DFT results

DFT (r2SCAN) gives Ge5Ir3Sm2 [Ibam, orthorhombic] an E_form of -0.8 eV per atom.